DFT results

HfNb₃Co₈Cu₄ (space group Pm3̄m, No. 221), constrained to the HfNb₃Co₈Al₄ lattice by rMS-RPBEl → DOS near EF (about ±0.4 eV) 0.656 states/eV per atom